Computed values

Task: estimate the r²SCAN with semicore states result for an O atom (bonded to 2 In and 1 Ga at 1.86 to 2.11 Å) in amorphous InGaZnO4 (cooled at 270 K/ps) (defect-free, quenched sample 3) (remark: such values missed their lab check; a learned potential made the glass).
Answer: ¹⁷O quadrupole coupling C_Q (eQV_zz/h) 4.45 MHz